Simulation summary

| formula | symmetry | system | functional | remark | result | expt. |
|---|---|---|---|---|---|---|
| Al2ZnSiP4 | No. 121 | in the unit cell of ZnGa2SiP4 | HSE06 hybrid DFT | - | lowest Γ-point phonon frequency excluding acoustic modes (imaginary reported as negative) 122.0 cm^-1 | - |
| CaGeC | No. 129 | - | SCAN | - | D(E) averaged from about 0.2 eV below to about 0.2 eV above EF 0.233 states/eV per atom | - |
| Bi2Ca2Sr2S | No. 139 | - | HSE06 hybrid DFT | - | average volume per atom 34 Å3/atom | - |
| GaZn2SbSO5 | P1 | - | r²SCAN+D3(BJ) | - | mh* (harmonic average over directions) 0.962 m₀ | - |
| WNb2Mo3 | P4/mmm | - | WC | - | D(E) averaged from about 0.2 eV below to about 0.2 eV above EF 0.533 states/eV per atom | - |
| NiCoZrHf | No. 38 | - | AM05 | doubtful: it includes the strain energy of another functional's geometry | enthalpy of formation -0.4 eV atom⁻¹ | - |
| MoHgSr2O6 | No. 87 | - | r²SCAN+D3(BJ) | - | low-frequency dielectric constant 122 | - |
| Al3BP4 | P-4m2 | - | PET-OMAD-S (machine-learned potential) | - | average volume per atom 18 Å3/atom | - |
| RbO | No. 64 | - | MACE-MPA-0 (machine-learned potential) | - | average volume per atom 23 Å3/atom | - |
| RbGaSbH | P3m1 | - | HLE17 | - | me* 0.07 m₀ | - |
| AlInPSb | No. 160 | +2.4% axial strain in the [1-100] direction | DFT (PBEsol) | doubtful: differences from other cells or methods may come from unequal k-meshes, smearings or other settings | lowest Γ-point phonon frequency excluding acoustic modes (imaginary reported as negative) 30.12 cm^-1 | - |
| Cu2BaSi | No. 166 | - | DFT (PBEsol) | - | electron-phonon resistivity at 300 K 28 uOhm cm | - |
| rock-salt GaN | - | biaxially strained by -3% in the (111) plane, cell otherwise fixed | r2SCAN meta-GGA | - | calculated VBM–CBM gap 1.5 eV | unstrained GaN (cubic): band gap = 3.28 eV (direct, extrapolated to 0 K) |
| MgNaKTe2 | No. 119 | - | vdW-DF3-opt1 | - | average volume per atom 33 Å3/atom | - |
| TiMoSi3C5 | No. 156 | - | BLYP+SOC | - | D(E) averaged from about 0.2 eV below to about 0.2 eV above EF 0.319 states/eV per atom | - |
| IrIn6 | P4/mmm | +1.5% biaxial strain in the (110) plane | r2SCAN meta-GGA | - | average volume per atom 24 Å3/atom | - |
| Ru3Nb2Ca | No. 123 | - | DFT (PBEsol) | - | elastic constant C33 205.2 GPa; elastic constant C44 60.04 GPa; free-carrier plasma energy averaged over all directions 2.506 eV; in-plane Drude plasma frequency 2.560 eV; c-axis Drude plasma frequency 2.395 eV; bulk resistivity × MFP, directional mean 31.61 10⁻¹⁶ Ω m² | - |
| ordered AlAs0.5Sb0.5 | No. 31 | - | PET-MAD-S 1.6 (machine-learned potential) | - | average volume per atom 26 Å3/atom | - |
| Al2Au2MgSr | No. 164 | - | r2SCAN meta-GGA | - | enthalpy of formation -0.6 eV atom⁻¹ | - |
| ordered Sc0.75Al0.25N | No. 166 | biaxially strained by +2% in the (0001) plane, cell otherwise fixed | PET-OMat-S (machine-learned potential) | - | total energy per atom referenced to zero strain 13.31 meV atom⁻¹; direction-averaged in-plane stress σip (positive for tension) 9.556 GPa | - |
| ordered ScTe0.5S0.5 | No. 194 | - | HSE06 hybrid DFT | - | D(E) averaged from about 0.2 eV below to about 0.2 eV above EF 0.240 states/eV per atom; Voigt–Reuss–Hill shear modulus 50.55 GPa; VRH Young's modulus 127.5 GPa; elastic constant C11 134.4 GPa; elastic constant C12 62.96 GPa; elastic constant C13 61.34 GPa | - |
| Al2Ga2Sb3As | No. 25 | - | r2SCAN meta-GGA | - | D_calc 4.782 g/cc; average nearest-neighbor distance ⟨dNN⟩ 2.597 Å; lattice constant a 4.273 Å; b lattice parameter 4.276 Å; length of lattice vector c 12.04 Å; mean distance d_avg of the 4 nearest atoms from the Sb site 2.645 Å | - |
| Al2SSe2 | No. 109 | in the unit cell of Ga2SSe2 | HSE06 hybrid DFT | - | calculated minimum vertical band gap 3.628 eV | - |
| Cu3PS4 | I-42m | - | evGW0@r²SCAN | - | calculated VBM–CBM gap 1.8 eV | - |
| In2Ga3P4Sb | No. 44 | - | r2SCAN meta-GGA | - | lowest Γ-point phonon frequency excluding acoustic modes (imaginary reported as negative) 40.26 cm^-1 | - |
| IrLaP | No. 109 | - | HSE06 hybrid DFT | - | calculated VBM–CBM gap 0.0 eV | band gap = 0 eV (a metal, no gap) |
| GeSe2 | No. 92 | - | DFT (PBEsol) | - | calculated VBM–CBM gap 0.9 eV | GeSe2 (amorphous): optical gap = 2.2 eV (optical absorption) |
| LiCdPSe4 | I-4 | - | DFT (PBEsol) | - | me* 1.14 m₀ | - |
| PbGeSi6 | No. 38 | - | DFT (PBEsol) | - | lowest Γ-point phonon frequency excluding acoustic modes (imaginary reported as negative) 36.12 cm^-1 | - |
| Zn2CuZr3 | No. 123 | in the unit cell of Ti3CuZn2 | r²SCAN+rVV10 | - | calculated VBM–CBM gap 0.0 eV | - |
| Ni4LiSb | C2/m | - | PBEsol+DMFT | - | largest lasting magnetic moment of any d shell in the paramagnetic regime 0.147 μB; maximum short-time (τ = 0) d-shell moment 0.991 μB; quasiparticle mass renormalisation 1.676 | - |
| GaAl4NAs4 | No. 82 | - | r2SCAN meta-GGA | - | average volume per atom 20 Å3/atom | - |